Simulation summary

Task: estimate the r2SCAN result for Pd$_{3}$MnHf$_{4}$ [P4/mmm, tetragonal] (remark: metallic, and in good metals electrons carry most of the heat).
Answer: B/G 3.74, P-wave velocity V$_{P}$ 4.15 km/s, shear wave velocity 1.84 km/s, average elastic wave velocity v$_{m}$ 2.08 km/s, Debye temp. 239 K and minimum lattice contribution to the thermal conductivity 0.65 W/(m·K)

Task: estimate the r2SCAN result for Ti6In2Si [P-62m] (remark: metallic, and in good metals electrons carry most of the heat).
Answer: B/G 2.07, P-wave velocity V$_{P}$ 5.57 km/s, shear wave velocity 3.02 km/s, average elastic wave velocity v$_{m}$ 3.37 km/s, Debye temp. 382 K and minimum lattice contribution to the thermal conductivity 0.94 W/(m·K)

Q: What does r2SCAN+rVV10 give for BaAgAuSe2 [Cmme]?
A: The B/G is 3.19, the P-wave velocity V$_{P}$ is 3.12 km/s, the shear wave velocity is 1.47 km/s, the average elastic wave velocity v$_{m}$ is 1.65 km/s, the Debye temp. is 168 K and the minimum lattice contribution to the thermal conductivity is 0.39 W/(m·K).

Q: What does r2SCAN give for Nb4Mo3Rh [Pmmm] (remark: metallic, and in good metals electrons carry most of the heat)?
A: The B/G is 2.73, the P-wave velocity V$_{P}$ is 5.92 km/s, the shear wave velocity is 2.94 km/s, the average elastic wave velocity v$_{m}$ is 3.30 km/s, the Debye temp. is 386 K and the minimum lattice contribution to the thermal conductivity is 1.0 W/(m·K).

Task: estimate the r2SCAN+rVV10 result for cubic rubidium selenide.
Answer: B/G 2.51, P-wave velocity V$_{P}$ 2.77 km/s, shear wave velocity 1.41 km/s, average elastic wave velocity v$_{m}$ 1.58 km/s, Debye temp. 135 K and minimum lattice contribution to the thermal conductivity 0.26 W/(m·K)

Q: What does r2SCAN give for W$_{4}$InSe$_{8}$ [F$\bar{4}$3m, cubic]?
A: The B/G is 1.88, the P-wave velocity V$_{P}$ is 4.08 km/s, the shear wave velocity is 2.28 km/s, the average elastic wave velocity v$_{m}$ is 2.53 km/s, the Debye temp. is 271 K and the minimum lattice contribution to the thermal conductivity is 0.62 W/(m·K).

Q: What does r2SCAN give for Al$_{2}$GaCuRh$_{2}$Hf$_{3}$ [Amm2, orthorhombic] (remark: metallic, and in good metals electrons carry most of the heat)?
A: The B/G is 2.06, the P-wave velocity V$_{P}$ is 5.05 km/s, the shear wave velocity is 2.74 km/s, the average elastic wave velocity v$_{m}$ is 3.06 km/s, the Debye temp. is 357 K and the minimum lattice contribution to the thermal conductivity is 0.90 W/(m·K).

Q: What does r2SCAN give for Zn$_{2}$AuLa$_{8}$ [C2/m, monoclinic] (remark: metallic, and in good metals electrons carry most of the heat)?
A: The B/G is 2.74, the P-wave velocity V$_{P}$ is 2.83 km/s, the shear wave velocity is 1.40 km/s, the average elastic wave velocity v$_{m}$ is 1.57 km/s, the Debye temp. is 148 K and the minimum lattice contribution to the thermal conductivity is 0.32 W/(m·K).

Task: estimate the r2SCAN+rVV10 result for C$_{10}$H$_{2}$F$_{4}$ [P2$_{1}$/c, monoclinic].
Answer: B/G 2.78, P-wave velocity V$_{P}$ 3.38 km/s, shear wave velocity 1.67 km/s, average elastic wave velocity v$_{m}$ 1.87 km/s, Debye temp. 246 K and minimum lattice contribution to the thermal conductivity 0.73 W/(m·K)

Q: What does r2SCAN give for Ag4GaAl2 [P3m1] (remark: metallic, and in good metals electrons carry most of the heat)?
A: The B/G is 3.23, the P-wave velocity V$_{P}$ is 4.21 km/s, the shear wave velocity is 1.97 km/s, the average elastic wave velocity v$_{m}$ is 2.22 km/s, the Debye temp. is 259 K and the minimum lattice contribution to the thermal conductivity is 0.69 W/(m·K).

Task: estimate the r2SCAN+rVV10 result for CdEu$_{2}$As$_{2}$ [Cmc2$_{1}$, orthorhombic].
Answer: B/G 1.70, P-wave velocity V$_{P}$ 3.44 km/s, shear wave velocity 1.98 km/s, average elastic wave velocity v$_{m}$ 2.20 km/s, Debye temp. 219 K and minimum lattice contribution to the thermal conductivity 0.46 W/(m·K)

Task: estimate the r2SCAN result for Mg$_{2}$K$_{3}$H$_{7}$ [I4/mmm, tetragonal].
Answer: B/G 1.25, P-wave velocity V$_{P}$ 5.93 km/s, shear wave velocity 3.69 km/s, average elastic wave velocity v$_{m}$ 4.07 km/s, Debye temp. 498 K and minimum lattice contribution to the thermal conductivity 1.3 W/(m·K)

Q: What does r2SCAN give for dolomite-type barium titanium borate?
A: The B/G is 2.23, the P-wave velocity V$_{P}$ is 6.36 km/s, the shear wave velocity is 3.37 km/s, the average elastic wave velocity v$_{m}$ is 3.77 km/s, the Debye temp. is 489 K and the minimum lattice contribution to the thermal conductivity is 1.4 W/(m·K).

Task: estimate the r2SCAN+rVV10 result for La$_{8}$SiBi$_{3}$Te$_{4}$ [R$\bar{3}$m, rhombohedral] (remark: metallic, and in good metals electrons carry most of the heat).
Answer: B/G 1.82, P-wave velocity V$_{P}$ 3.79 km/s, shear wave velocity 2.13 km/s, average elastic wave velocity v$_{m}$ 2.37 km/s, Debye temp. 217 K and minimum lattice contribution to the thermal conductivity 0.42 W/(m·K)

Task: estimate the r2SCAN result for MnTiYGe$_{2}$ [I$\bar{4}$m2, tetragonal] (remark: metallic, and in good metals electrons carry most of the heat).
Answer: B/G 1.65, P-wave velocity V$_{P}$ 5.16 km/s, shear wave velocity 2.99 km/s, average elastic wave velocity v$_{m}$ 3.32 km/s, Debye temp. 373 K and minimum lattice contribution to the thermal conductivity 0.88 W/(m·K)

Task: estimate the r2SCAN result for lithium zinc fluorosulfate [Pnma, orthorhombic].
Answer: B/G 2.71, P-wave velocity V$_{P}$ 5.90 km/s, shear wave velocity 2.93 km/s, average elastic wave velocity v$_{m}$ 3.29 km/s, Debye temp. 443 K and minimum lattice contribution to the thermal conductivity 1.3 W/(m·K)

Q: What does r2SCAN+U give for Mo$_{3}$Mg$_{4}$O$_{12}$ [Pnma, orthorhombic]?
A: The B/G is 1.89, the P-wave velocity V$_{P}$ is 6.41 km/s, the shear wave velocity is 3.57 km/s, the average elastic wave velocity v$_{m}$ is 3.98 km/s, the Debye temp. is 514 K and the minimum lattice contribution to the thermal conductivity is 1.4 W/(m·K).

Q: What does r2SCAN+rVV10 give for Bi$_{5}$PdBa$_{2}$ [I4mm, tetragonal] (remark: metallic, and in good metals electrons carry most of the heat)?
A: The B/G is 2.80, the P-wave velocity V$_{P}$ is 2.45 km/s, the shear wave velocity is 1.21 km/s, the average elastic wave velocity v$_{m}$ is 1.36 km/s, the Debye temp. is 124 K and the minimum lattice contribution to the thermal conductivity is 0.26 W/(m·K).

Q: What does r2SCAN+rVV10 give for BiLa$_{3}$S$_{2}$ [P$\bar{3}$m1, trigonal] (remark: metallic, and in good metals electrons carry most of the heat)?
A: The B/G is 1.87, the P-wave velocity V$_{P}$ is 4.33 km/s, the shear wave velocity is 2.42 km/s, the average elastic wave velocity v$_{m}$ is 2.69 km/s, the Debye temp. is 262 K and the minimum lattice contribution to the thermal conductivity is 0.55 W/(m·K).

Task: estimate the r2SCAN result for In2AlN3 [Cmc21].
Answer: B/G 2.10, P-wave velocity V$_{P}$ 6.61 km/s, shear wave velocity 3.57 km/s, average elastic wave velocity v$_{m}$ 3.98 km/s, Debye temp. 497 K and minimum lattice contribution to the thermal conductivity 1.3 W/(m·K)

Q: What does r2SCAN+rVV10 give for IrInF$_{6}$ [C2/m, monoclinic]?
A: The B/G is 2.35, the P-wave velocity V$_{P}$ is 3.57 km/s, the shear wave velocity is 1.86 km/s, the average elastic wave velocity v$_{m}$ is 2.08 km/s, the Debye temp. is 263 K and the minimum lattice contribution to the thermal conductivity is 0.73 W/(m·K).

Q: What does r2SCAN give for Ni$_{12}$Y$_{2}$Si$_{7}$ [P$\bar{6}$, hexagonal] (remark: metallic, and in good metals electrons carry most of the heat)?
A: The B/G is 2.59, the P-wave velocity V$_{P}$ is 6.31 km/s, the shear wave velocity is 3.19 km/s, the average elastic wave velocity v$_{m}$ is 3.58 km/s, the Debye temp. is 458 K and the minimum lattice contribution to the thermal conductivity is 1.3 W/(m·K).

Q: What does r2SCAN give for Sr5Ga2 [C2/c] (remark: metallic, and in good metals electrons carry most of the heat)?
A: The B/G is 2.03, the P-wave velocity V$_{P}$ is 3.09 km/s, the shear wave velocity is 1.69 km/s, the average elastic wave velocity v$_{m}$ is 1.88 km/s, the Debye temp. is 163 K and the minimum lattice contribution to the thermal conductivity is 0.30 W/(m·K).

Q: What does r2SCAN+rVV10 give for VCrS$_{4}$ [P$\bar{6}$m2, hexagonal]?
A: The B/G is 1.54, the P-wave velocity V$_{P}$ is 4.80 km/s, the shear wave velocity is 2.83 km/s, the average elastic wave velocity v$_{m}$ is 3.14 km/s, the Debye temp. is 360 K and the minimum lattice contribution to the thermal conductivity is 0.87 W/(m·K).